Computed values

α-cristobalite SiO2(101) with 4.9 single silanols per nm², Cl atom (in ClHO2V; bonded to V) of the adsorbed product of the step O-VOCl2* + H2O → O-VOCl(OH)* + HCl (earlier: VOCl3 binds at O-H and loses Cl as HCl), coverage 0.61 per nm² | r²SCAN on r²SCAN+rVV10 geometries (remark: the product may have lower forms) | ground-state Bader charge of Cl: -0.49 e | Bader charge on Cl in the core-hole state, including the charge of the hole: 0.14 e | Bader electrons gained by the adsorbate upon core-hole creation (overestimates the charge transfer): 0.19
Zr(CH3C(CH2)CH3)Cp2Cl adsorbed on Al-terminated D023-ZrAl3(110) | RPBE//rev-vdW-DF2 (remark: the same calculation in rev-vdW-DF2 missed its lab check) | reaction energy to form it from solid zirconium and gaseous CH4, HCl and H2: 13.74 eV
N on Si's site with added H near the interface of nitrided SiO2 on Si(001), 2.6 Å into the Si from interface 1 | HISS (remark: one site in one model; includes a wider rearrangement of the stack; not checked against measurements) | binding energy with respect to atomic H (positive = exothermic binding), q = -1 → -1: 3.55 eV | binding energy with respect to atomic H (positive = exothermic binding), q = -2 → -2: 3.21 eV | binding energy E_b with respect to a free H atom (E_F at the Si CBM, E_b > 0 if bound): 3.55 eV
the reaction Cu(acac)2* → Cu(acac)* + acac* on Al-terminated θ-CuAl2(001) precovered with 2.7 CH3CH(CH2)CH3 per nm², 1.83 nm² cell, acac: acetylacetonate | harmonic transition-state theory on rev-vdW-DF2 (remark: this method missed its lab check on clean surfaces' barriers; the surface itself rearranges; the layer rearranges into a higher form than its reference, and a lower one may exist; it may split as it lands; the search may have missed a lower arrangement of the layer; may be too fast, as any rise to the separated fragments isn't counted) | log10 of the forward rate constant in s⁻¹ at 200 °C: 8.8 | log10 of the forward rate constant in s⁻¹ at 300 °C: 9.5 | log10 of the forward rate constant in s⁻¹ at 400 °C: 10.0
BN (space group F-43m), C on B's site next to O on N's site, charge -1, Cs symmetry | RPBE at r²SCAN's lattice | interatomic distance d_C–N from the defect C, averaged over 2 adjacent N atoms: 1.441 Å | interatomic distance d_O–B from the defect O, averaged over 2 adjacent B atoms: 1.461 Å
gaseous In(tBu)3, name: tris(tert-butyl)indium | binary-encounter-Bethe (BEB) theory on G0W0 levels//ωB97X-D3(BJ) (remark: not checked against measurements) | peak position of the electron-impact ionization cross section: 72 eV
amorphous In-Ga mixed oxide with a molar In-to-Ga ratio of 1:1, O atom (bonded to 1 In and 2 Ga; 3.03 Å from the defect) at an O vacancy holding two H (charge 0; as two H on metals; the missing O was bonded to 3 Ga; nearest metals Ga at 1.6 Å, Ga at 2.1 Å, Ga at 2.4 Å, In at 3.3 Å and Ga at 3.4 Å) | r2SCAN (remark: such values missed their lab check; a learned potential made the glass; includes a lasting rearrangement of the glass) | C_Q (e²qQ/h) of ¹⁷O: 4.98 MHz | asymmetry parameter of the nuclear quadrupole interaction: 0.50
single Hf adatom on Si(100)-(2×1):Cl (1 Cl per Si dimer atom) | rev-vdW-DF2 (remark: the same calculation in r2SCAN+rVV10 missed its lab check on metal adatoms; the adatom is only metastable, as it can enter the surface; the adatom is metastable, as it's lower once it enters or rearranges the surface; it lies within the top layers, so is no ordinary adatom) | E_ad, free-atom reference (negative for exothermic adsorption): -3.836 eV